DFT results

bare RuAl(110), surface Ru atom (bonded to 6 Al and 4 Ru, and to O of the adsorbate; level with the adsorbate-free surface's top heavy atom; one of 4 alike) beside reacted H2O2 (split into 2 × OH (on Al and Ru)), coverage 1.00 per nm² by r²SCAN+rVV10 (remark: other products may be lower) => shortest bond length Ru-Al 2.49 Å, longest bond length Ru-Al 2.84 Å, shortest bond length Ru-Ru 2.87 Å, longest bond length Ru-Ru 3.08 Å, bond length Ru-O (to the adsorbate) 2.22 Å